First-principles data

Be4Te3Se (P-4m2)
functional: r2SCAN + spin-orbit coupling
thermopower S (undoped, a direction, 900 K): -227 uV/K
Seebeck coefficient S_c of the undoped material at 900 K: 151 uV/K

Ca5MnO6 (C2/m)
functional: r2SCAN + spin-orbit coupling
μ_orb of Mn (spins ∥ [0.09 0 1]): 0.002 Bohr magnetons
μ_orb of Mn (spins ∥ [1 −0.02 0.17]): 0.002 Bohr magnetons